Computed values

Compound	System	Functional	Remark	gas permeation barrier, taken as the maximum insertion energy along the easiest path through the glass with respect to the free gas [eV]	Migration energy Em (deepest site to the peak of the lowest-barrier path across the glass) [eV]
hydrogenated a-SiCN containing 39 atom % H (Si36N22C28H54 supercell)	one Kr atom, diffusion bottleneck in a single cell, its center 1.09 Å from the closest atom of the guest-free glass, closest contact d(Kr–H) = 2.51 Å	r2SCAN on r2SCAN+rVV10 geometries	not checked against measurements; the glass is a bond-switching model	1.20	1.07